Computed values

the [1-210]-tilt symmetric grain boundary on (30-34) in hcp-Ru was studied in DFT (r2SCAN), where its nearest-neighbor Ru-Ru distance (shortest) equals 2.28 angstrom.